DFT results

At the MACE-MPA-0 (machine-learned potential) level, Cu₄CrFeSn₂S₈ (I4̄m2) shows a bulk modulus of 62 GPa.

At the r2SCAN level, V2MoMn (Pmma) shows a bulk modulus of 243 GPa.

According to rVV10, BiTeSe₄ (P1̄) has a bulk modulus of 37 GPa.

At the PBEsol level, Ca₅LaN₄ (C2/m) shows a bulk modulus of 60 GPa.

According to PBEsol, PdNi₄Cu₄ (I4/mmm) has a bulk modulus of 196 GPa.

According to PET-OMat-S (machine-learned potential), SrPdGa₂Si (C2) has a bulk modulus of 67 GPa.

According to vdW-DF2, Ti₂Fe₃As₂ (R3m) has a bulk modulus of 151 GPa.

At the PET-OMat-S+D3(BJ) (machine-learned potential) level, GaAlPSb (P2/m) shows a bulk modulus of 54 GPa.

According to PBEsol, Nb₂VRu₆Zn₃ (Immm) has a bulk modulus of 245 GPa.

At the PBEsol level, IrRh₄Al₅ (P4/mmm) shows a bulk modulus of 220 GPa.

At the PBEsol level, CoPt₂Ni₂Si₄ (P3m1) shows a bulk modulus of 154 GPa.

At the PET-OMAD-S (machine-learned potential) level, LiIn₂BiS₂ (I4̄m2) shows a bulk modulus of 35 GPa.

At the BEEF-vdW level, cubic antiperovskite Ca₃GeO shows a bulk modulus of 54 GPa.

According to MACE-MPA-0 (machine-learned potential), VFe₂Pd₆ (Fmmm) has a bulk modulus of 162 GPa.

According to SevenNet-l3i5 (machine-learned potential), Y2Ni3B6 (Cmmm) has a bulk modulus of 173 GPa.

At the r2SCAN level, Sc3Se (Cmcm) shows a bulk modulus of 72 GPa.

At the PBEsol level, Au₂AgCuIn (R3m) shows a bulk modulus of 124 GPa.

At the HSE12s level, Ti4Ru5Al (P4/mmm) shows a bulk modulus of 249 GPa.

At the Stillinger-Weber (force field) level, Cd₄HgS₃Se₂ (Imm2) shows a bulk modulus of 59 GPa.

At the AM05 level, Zn₄P₂BrCl (I4̄) shows a bulk modulus of 46 GPa.

According to MACE-MPA-0 (machine-learned potential), Zr₂ZnN (Cmcm) has a bulk modulus of 138 GPa.

At the r2SCAN level, FeMn₂CoNi₈ (P3̄1m) shows a bulk modulus of 187 GPa.

According to rVV10, Au₂ClF₃ (C2) has a bulk modulus of 37 GPa.

At the r2SCAN level, Zr₆RuIn₂ (P6̄2m) shows a bulk modulus of 106 GPa.

At the rVV10 level, Ti₂PSe₂ (R3̄m) shows a bulk modulus of 54 GPa.

At the PET-OMAD-S (machine-learned potential) level, Mg₂Cd₄Se₅Te (Cm) shows a bulk modulus of 47 GPa.

At the MACE-MPA-0 (machine-learned potential) level, LaRu₂Sb₂ (I4/mmm) shows a bulk modulus of 99 GPa.

According to PET-OMat-S (machine-learned potential), BaRhCu₂ (R3m) has a bulk modulus of 58 GPa.

At the SevenNet-0 (machine-learned potential) level, SrAgZn2In (Imm2) shows a bulk modulus of 44 GPa.

According to PET-OMat-S (machine-learned potential), GdVO₃ (Pnma) (remark: not the ground state) has a bulk modulus of 180 GPa.

According to MACE-MPA-0 (machine-learned potential), Zr3Sc5Fe2Co6 (C2) has a bulk modulus of 123 GPa.

At the PET-OMAD-S (machine-learned potential) level, ordered Ta₀.₇₅Nb₀.₂₅S₂ (Immm) (remark: doubtful: the cell is unstable against strain in DFT) shows a bulk modulus of 118 GPa.